compound, symmetry, method, result
BiSb, "R3m, No. 160", r²SCAN+rVV10, mean Bader charge (Bi) 0.24 e; mean Bader charge (Sb) -0.24 e
Y2CoNi3Si4, "P-4m2, No. 115", r2SCAN, mean Bader charge (Y) 1.73 e; mean Bader charge (Co) -0.50 e; mean Bader charge (Ni) -0.91 e; mean Bader charge (Si) -0.06 e
La3NpP2N8, "P-3m1, No. 164", r2SCAN, mean Bader charge (La) 1.98 e; mean Bader charge (Np) 2.33 e; mean Bader charge (P) 3.54 e; mean Bader charge (N) -1.92 e
TaNbW2, P4/mmm, r2SCAN, mean Bader charge (Ta) 0.68 e; mean Bader charge (Nb) 0.69 e; mean Bader charge (W) -0.69 e
ordered Hf0.2Ti0.8Rh, "P4/mmm, No. 123", r2SCAN, mean Bader charge (Hf) 1.47 e; mean Bader charge (Ti) 1.46 e; mean Bader charge (Rh) -1.47 e
Sc6ZnP2, P-62m, r2SCAN, mean Bader charge (Sc) 1.23 e; mean Bader charge (Zn) -2.79 e; mean Bader charge (P) -2.28 e
Ti3Pd, Pm-3n, r2SCAN, mean Bader charge (Ti) 0.78 e; mean Bader charge (Pd) -2.33 e
Fe2CoRh6, "Fmmm, No. 69", r2SCAN, mean Bader charge (Fe) 0.66 e; mean Bader charge (Co) 0.30 e; mean Bader charge (Rh) -0.27 e
Ag8In2Sn, "C2/m, No. 12", r2SCAN, mean Bader charge (Ag) -0.12 e; mean Bader charge (In) 0.35 e; mean Bader charge (Sn) 0.25 e
Mg2MoCo5B2, "P4/mbm, No. 127", r2SCAN, mean Bader charge (Mg) 1.62 e; mean Bader charge (Mo) 0.30 e; mean Bader charge (Co) -0.50 e; mean Bader charge (B) -0.52 e
LaCu2Zn5, Immm, r2SCAN, mean Bader charge (La) 1.51 e; mean Bader charge (Cu) -0.55 e; mean Bader charge (Zn) -0.08 e
Sr2ScO3I, "P4/nmm, No. 129", r²SCAN+rVV10, mean Bader charge (Sr) 1.56 e; mean Bader charge (Sc) 2.00 e; mean Bader charge (O) -1.46 e; mean Bader charge (I) -0.76 e
CsPa2F11, "Ibam, No. 72", r2SCAN, mean Bader charge (Cs) 0.97 e; mean Bader charge (Pa) 3.30 e; mean Bader charge (F) -0.69 e
Rb3TaCl7, "P4/mbm, No. 127", r²SCAN+rVV10, mean Bader charge (Rb) 0.89 e; mean Bader charge (Ta) 2.30 e; mean Bader charge (Cl) -0.71 e
Na2BiCrSe4, "P2/m, No. 10", r2SCAN, mean Bader charge (Na) 0.86 e; mean Bader charge (Bi) 1.18 e; mean Bader charge (Cr) 1.31 e; mean Bader charge (Se) -1.05 e
NdPtIn, "P-62m, No. 189", r2SCAN, mean Bader charge (Nd) 1.55 e; mean Bader charge (Pt) -1.66 e; mean Bader charge (In) 0.11 e
Th2Zn17-type Sm2Zn17, -, r2SCAN, mean Bader charge (Sm) 1.45 e; mean Bader charge (Zn) -0.17 e
Y5In4, "P6_3/mcm, No. 193", r2SCAN, mean Bader charge (Y) 1.41 e; mean Bader charge (In) -1.76 e
Ni3RhGa4, "R3, No. 146", r2SCAN, mean Bader charge (Ni) -0.27 e; mean Bader charge (Rh) -0.78 e; mean Bader charge (Ga) 0.40 e
SrMg4Au5, P4/mmm, r2SCAN, mean Bader charge (Sr) 1.32 e; mean Bader charge (Mg) 1.61 e; mean Bader charge (Au) -1.56 e
Y2CBi, "R-3m, No. 166", r2SCAN, mean Bader charge (Y) 1.71 e; mean Bader charge (C) -2.34 e; mean Bader charge (Bi) -1.08 e
CaRuCu, "Imma, No. 74", r2SCAN, mean Bader charge (Ca) 1.30 e; mean Bader charge (Ru) -0.87 e; mean Bader charge (Cu) -0.43 e
Li2AgGeF8, "Cmmm, No. 65", r2SCAN, mean Bader charge (Li) 0.93 e; mean Bader charge (Ag) 1.28 e; mean Bader charge (Ge) 2.81 e; mean Bader charge (F) -0.74 e
LaBiS, "P4/nmm, No. 129", r²SCAN+rVV10, mean Bader charge (La) 1.78 e; mean Bader charge (Bi) -0.44 e; mean Bader charge (S) -1.34 e